Calculated properties

crystal; theory; remark; result
HfMn on amorphous HfO2; DFT-r2SCAN; a learned potential made the glass; "electrode work function (WF) after interface cleavage 3.481 eV; unrelaxed work of separation 3.630 J m-2"
Cu(001) on Ta2O5(110) (B-type pentoxide structure); r2SCAN+rVV10 with HSE06 band edges; -; n-SBH 1.74 eV
a-Y0.6Mg0.4O1.3/GaN stack; DFT-r2SCAN; a learned potential made the glass; "insulator density 4.357 g/cm³; insulator ε_∞ 3.510"
Tl2O(0001)/Ca3WO6(001) interface; r2SCAN+rVV10; -; "work of separation (WoS) 0.48 J m-2; minimum interfacial distance 2.42 angstrom; dipole-induced potential shift at the interface 0.94 eV"
HoRh(110)/KErS2(10-14) interface; r2SCAN+rVV10; this method failed a lab check: work of separation; work of separation (WoS) 1.03 J m-2
SrZn2P2(0001) with an As2Te3(001) overlayer; r2SCAN+rVV10 with HSE06 band edges; -; "barrier height for holes going from As2Te3 to SrZn2P2 -0.38 eV; barrier height for electrons going from SrZn2P2 to As2Te3 -1.16 eV"
LaSF(001) covered by ThSe(100); r2SCAN+rVV10 with HSE06 band edges; this method failed a lab check: a barrier's change between two metals on one substrate; "n-SBH -0.28 eV; p-SBH 2.63 eV"
amorphous SiO2/predominantly crystalline HfO2 with an oxide layer of 50% lithium and 50% lutetium; DFT-r2SCAN; a learned potential made the glass; "V_t shift -0.632 V; thickness added by the inserted layer 1.679 angstrom; energy per cation with respect to the bulk crystalline oxide -0.255 eV"
Al0.3125Ga0.6875As0.1875Sb0.8125/MgS0.4375Te0.5625 interface on a (110) GaSb substrate; HSE06 + SOC; this method failed a lab check: barrier for electrons; barrier height for electrons going from Al0.3125Ga0.6875As0.1875Sb0.8125 to MgS0.4375Te0.5625 0.446 eV
AlInAs2(100) [zincblende (110)] with an InAs(110) overlayer; DFT-HSE06; not checked against measurements; "barrier height for holes going from InAs to AlInAs2 0.18 eV; barrier height for electrons going from AlInAs2 to InAs -0.94 eV"
TiSi2(010) (Cmcm)/Si2N2O(110) interface; r2SCAN+rVV10; -; "minimum interfacial distance 1.96 angstrom; dipole-induced potential shift at the interface -0.79 eV"
Zr2Pd/H-terminated diamond(111) contact; r2SCAN with HSE06 band edges; this method failed its lab check; "n-SBH 4.26 eV; p-SBH 1.04 eV"